Q: What does r2SCAN+rVV10 give for a (112̄0) slab of ScZrPSe (R3m) (film thickness 9.2 Å)?
A: The electronic DOS in a window of about ±0.2 eV centered on the Fermi energy is 0.577 states/eV per atom.

Task: estimate the DFT-HSE06 result for a (112̄0) slab of SrHOCl (P6₃mc) (film thickness 10.3 Å).
Answer: E_vac − E_VBM 7.00 eV

Q: What does r2SCAN+SOC give for neutral interstitial H (Hᵢ) in Y₆BiP₂Te₃ (P1̄) (36-atom supercell)?
A: The electronic DOS in a window of about ±0.4 eV centered on the Fermi energy is 0.299 states/eV per atom.

Q: What does DFT-r2SCAN give for a (112̄0) slab of β-strontium carbodiimide (film thickness 7.9 Å)?
A: The surface energy per unit area is 0.63 J m⁻².

Q: What does DFT-r2SCAN give for Mg₄SnGeO₈ (Cm)?
A: The computed electronic band gap is 3.67 eV.

Q: What does DFT (LDA) give for the (10-10) surface of Mo2CoNi2Si4 (P-3m1) (6.5 Å film)?
A: The computed electronic band gap is 0.00 eV.

Task: estimate the HISS result for a (100) slab of Cs₂MnF₂Cl₄ (I4/mmm) (film thickness 10.3 Å).
Answer: net magnetization 0.33 μB/atom

Task: estimate the rVV10 result for Ag on the Hg site (AgHg) (site 2 of 2) in BeHg₃Te₄ (Amm2) (1 out of 12) (remark: doubtful: it includes the strain energy of another functional's geometry).
Answer: substitution energy 0.21 eV

Task: estimate the DFT-HSE06 result for a neutral Al vacancy in Ti2AgAl3 (R-3m) (24-atom cell, from the pure elements) (remark: doubtful: it includes the strain energy of another functional's geometry).
Answer: energy of formation 1.54 eV

Task: estimate the WC result for a (110) slab of CaLa (P4/nmm) (film thickness 10.5 Å) (remark: doubtful).
Answer: electronic DOS in a window of about ±0.2 eV centered on the Fermi energy 1.458 states/eV per atom

Q: What does DFT-HSE06 give for a (110) slab of Hf₂C (Fd3̄m) (film thickness 8.1 Å) (remark: doubtful: it includes the strain energy of another functional's geometry)?
A: The surface energy per unit area is 3.13 J m⁻².

Q: What does DFT-HSE06 give for a (112̄0) slab of HgAsP (R3m) (film thickness 8.7 Å)?
A: The E_vac − E_CBM is 4.41 eV.

Task: estimate the GAM result for Y₂Cu₃Ga₂ (C2/m).
Answer: computed electronic band gap 0.00 eV

Q: What does vdW-DF2 give for Te on the P site (TeP) (site 4 of 4) in B₃P₂Sb (P3m1) (1 out of 16) (remark: doubtful: it includes the strain energy of another functional's geometry)?
A: The substitution energy is 3.36 eV.

Task: estimate the rVV10 result for Y on the La site (YLa) in SrLaIr (P3m1) (1 out of 9) (remark: doubtful: it includes the strain energy of another functional's geometry).
Answer: substitution energy 0.20 eV

Q: What does DFT-r2SCAN give for the (110) surface of TiPtGe2 (Pmc21) (8.9 Å film)?
A: The mean nearest-neighbour (NN) spacing is 2.511 Å, the slab thickness between the outermost nuclei is 7.960 Å and the shortest nearest-neighbor distance is 2.450 Å.